Computed values

galena (PbS), Au interstitial defect (Au_i) | DFT-HSE06 | closest gold–sulfur distance, charge state +1 2.31 angstrom